Within HSE06, Li4CrPaO6 (C2) is found to have a calculated smallest direct band-gap energy E_g,dir of 4.71 eV and a calculated energy gap including spin-orbit interaction of 4.60 eV. Within HSE06, KCoSbF6 (P3) is found to have a calculated smallest direct band-gap energy E_g,dir of 4.90 eV and a calculated energy gap including spin-orbit interaction of 4.80 eV. tetragonal potassium copper cobalt fluoride K2CuCoF6 (P4/mmm) was studied in HSE06, where its calculated smallest direct band-gap energy E_g,dir equals 3.27 eV. monoclinic potassium lead plutonium selenide K2PbPuSe4 (P2/m) was studied in HSE06, where its calculated smallest direct band-gap energy E_g,dir equals 0.87 eV. Within HSE06, monoclinic SiH2 (P2_1/m) is found to have a calculated smallest direct band-gap energy E_g,dir of 4.51 eV and a calculated energy gap including spin-orbit interaction of 4.40 eV. Within HSE06, monoclinic Cs(NH3)2Cl (C2/c) is found to have a calculated smallest direct band-gap energy E_g,dir of 5.91 eV and a calculated energy gap including spin-orbit interaction of 5.90 eV. Within r²SCAN+rVV10, tetragonal In4GeSb2Te (I-42m) is found to have a calculated smallest direct band-gap energy E_g,dir of 0.14 eV and a calculated energy gap including spin-orbit interaction of 0.00 eV. Within r2SCAN, AcGeSbO6 (P-31c) is found to have a calculated smallest direct band-gap energy E_g,dir of 4.35 eV and a calculated energy gap including spin-orbit interaction of 4.11 eV.